First-principles data

Within rev-vdW-DF2, a substitutional Sn impurity at a lattice site 4.4 Å beneath the (111) surface of Ir is found to have a z(Sn) − z(top atoms of clean surface) of -4.38 Å, an off-site displacement of Sn of 0.02 Å, a nearest-neighbor Sn–Ir distance of 2.76 Å, a Bader effective charge of Sn of 1.05 e and a maximum host-atom displacement of 0.10 Å.
The [3-31] step on the (110) surface of MoSi2 (moly disilicide) (C11b structure, unreconstructed, one layer high, from the vicinal (4 3 -3) surface with terraces 7.9 Å wide) was studied in RPBE on rescaled PBEsol geometries (remark: the same calculation in r2SCAN+rVV10 missed its lab check), where its energy to form one repeat length of step edge equals 843 meV and its step line energy equals 106.7 meV/Å.
The point defect Mn_Ga in InGaZnO4 (indium gallium zinc oxide) [P2/m] (Ga and Zn ordered in rows, charge +1, spin 3/2, about Cs symmetry, nucleus: Ga with 4 O at 1.88 to 1.90 Å, 3.15 Å from the atom with the most spin) was studied in DD-PBE0 on HSE06 geometries (remark: the isotropic part lacks core polarization), where its gallium-69 contact hyperfine constant equals 12.9 MHz and its b(⁶⁹Ga) (axial hf term, A∥ = a + 2b) equals 1.12 MHz.
self-trapped holes (a peroxide at charge +2) in amorphous In-Ga-Zn oxide (In:Ga:Zn = 1:2:1) (on atoms within a few Å of an O site at the top of the valence band, originally bonded to Ga at 1.78 Å, Zn at 1.96 Å, In at 2.02 Å) was studied in HSE06 hybrid DFT (remark: a learned potential made the glass; not checked against measurements, and a related check on crystals missed; a single hole may be bound too weakly; one site in one model), where its (+1/0) level's depth below the conduction band minimum equals 2.03 eV and its (+1/0) level relative to the valence band maximum equals 0.71 eV.